DFT results

Y2MgSiO6 [R-3, #148] | GGA-PBEsol | elastic constant C33: 337.6 GPa | elastic constant C44: 56.25 GPa | Poisson's ratio (Hill average): 0.313 | longitudinal speed of sound in a polycrystal: 7.117 km/s | transverse speed of sound in a polycrystal: 3.712 km/s | elastic Debye temperature: 569.9 K
TaBTe [R-3m] | HSE06+D3(BJ) | elastic constant C33: 169.0 GPa | elastic constant C44: 78.27 GPa | Poisson's ratio (Hill average): 0.158
SnGa2Rh2 [P-3m1, #164] | vdW-DF | elastic constant C33: 197.3 GPa | elastic constant C44: 15.74 GPa | Poisson's ratio (Hill average): 0.374 | longitudinal speed of sound in a polycrystal: 4.028 km/s | transverse speed of sound in a polycrystal: 1.806 km/s | elastic Debye temperature: 227.7 K
AlPd2Mg6 [P-3m1, #164] | GGA-PBEsol | elastic constant C33: 135.2 GPa | elastic constant C44: 22.24 GPa | Poisson's ratio (Hill average): 0.329 | longitudinal speed of sound in a polycrystal: 4.947 km/s | transverse speed of sound in a polycrystal: 2.497 km/s | elastic Debye temperature: 318.8 K
AlCuI4 [I-4, #82] | GGA-PBEsol | elastic constant C33: 21.58 GPa | elastic constant C44: 12.03 GPa | Poisson's ratio (Hill average): 0.188 | longitudinal speed of sound in a polycrystal: 2.007 km/s | transverse speed of sound in a polycrystal: 1.244 km/s | elastic Debye temperature: 124.1 K
NaAcSeTe [R3m] | GGA-PBEsol | elastic constant C33: 33.63 GPa | elastic constant C44: 15.13 GPa | Poisson's ratio (Hill average): 0.267 | longitudinal speed of sound in a polycrystal: 2.948 km/s | transverse speed of sound in a polycrystal: 1.662 km/s | elastic Debye temperature: 172.5 K
W2HfC3 [P-3m1, #164] | GGA-PBEsol | elastic constant C33: 534.1 GPa | elastic constant C44: 235.0 GPa | Drude plasma energy (mean over directions): 5.747 eV | Drude plasma energy (in the basal plane): 5.795 eV | Drude plasma energy (along c): 5.649 eV | resistivity times mean free path, ρλ (mean over directions): 8.812 10⁻¹⁶ Ω m²
Ge3SeS5 [R3, #146] | rVV10 | elastic constant C33: 35.28 GPa | elastic constant C44: 9.25 GPa | Poisson's ratio (Hill average): 0.270